Compound, Symmetry, System, Method, Remark, Result
CoPd2Al3, "P4/mmm, tetragonal", "Au-for-Co substitution (AuCo), 1/4 substitution", optB86b-vdW, doubtful, net spin magnetisation per cell 1.714 μB
cubic perovskite BaOsO3, -, "neutral Ba-site vacancy (VBa), 35-atom simulation cell", DFT (r2SCAN), doubtful, net spin magnetisation per cell 13.44 μB
ZnP2, "Pna21, orthorhombic", "Sn-for-P substitution (SnP) (site 1 of 2), 1/16 substitution", DFT (LDA), doubtful, net spin magnetisation per cell 0.000 μB; highest spin moment of any atom 0.000 μB
Cd2Hg2SeTe3, Pm, "Mn substituting for Cd (next to 1 Se and 3 Te), 1 in 8", DFT (PBEsol), "doubtful: the moment doesn't fit the electron count, so bands are partly filled on this k-mesh", net spin magnetisation per cell 4.889 μB; highest spin moment of any atom 4.133 μB
YInO3, "P63cm, hexagonal", "Pd-for-In substitution (PdIn), 1/6 substitution", DFT (PBEsol), -, net spin magnetisation per cell 1 μB; highest spin moment of any atom 0.495 μB
tetragonal SrMoO4, -, "Ce-for-Sr substitution (CeSr), 1/4 substitution", mTASK, -, net spin magnetisation per cell 2 μB; highest spin moment of any atom 0.933 μB
Mg3In2O6, "R3m, rhombohedral", "Zn-for-In substitution (ZnIn) (5-fold site), 1/6 substitution", DFT (r2SCAN), -, net spin magnetisation per cell 1 μB; highest spin moment of any atom 0.651 μB
CsKSiH6, F-43m, "Sb substituting for Si, 1 in 8", DFT (PBEsol), doubtful, net spin magnetisation per cell 0.250 μB; highest spin moment of any atom 0.021 μB
monoclinic Y2O3, C2/m, "Ge substituting for O (site 3 of 5), 1 in 27", r²SCAN+D3(BJ)-ATM, -, net spin magnetisation per cell 2 μB; highest spin moment of any atom 0.750 μB
TiPt2Se3Te3, "P3m1, trigonal", "neutral antisite Ti on the Te sublattice (TiTe) (site 3 of 3), 36-atom simulation cell", HSE06+D3(BJ), -, net spin magnetisation per cell 0.398 μB; highest spin moment of any atom 0.305 μB
MnSb4Se7, "C2/m, monoclinic", "neutral O at an interstitial site (O_i), 36-atom simulation cell", DFT (LDA), "not the ground state; doubtful: the moment doesn't fit the electron count, so bands are partly filled on this k-mesh", net spin magnetisation per cell 13.5 μB; highest spin moment of any atom 4.492 μB
L12 CoPt3, -, "Cr-for-Co substitution (CrCo), 1/8 substitution", DFT (r2SCAN), doubtful, net spin magnetisation per cell 22.95 μB